Computed values

Formula & Case & Theory & Remark & Result \\
\hline
clean TiN(100) & surface Ti atom (bonded to 6 N; 2.2 Å below the surface's top heavy atom; one of 13 alike) & RPBE ΔSCF on r2SCAN+rVV10 geometries & its lab check passed, but had no case like this & ΔBE(Ti 2p3/2) vs. the substrate peak -0.15 eV \\
clean C54-TiSi$_2$(001) slab & surface Ti atom (bonded to H and 8 Si; level with the adsorbate-free surface's top heavy atom) beside reacted SiHMe3 (split into C3H9Si (on Si and Ti) and H (on Si and Ti)), coverage 0.64 × 10¹⁴ cm⁻² & r2SCAN ΔSCF on r2SCAN+rVV10 geometries & its lab check passed, but had no case like this; the thin slab distorts; the surface is metastable, as it has a lower form; other products may be lower & ΔBE(Ti 2p3/2) vs. the substrate peak 0.48 eV; initial-state term of ΔE$_B$(Ti 2p3/2) relative to the substrate line 0.81 eV; Ti 2p3/2 core-level shift from the substrate line (final-state part only) -0.33 eV \\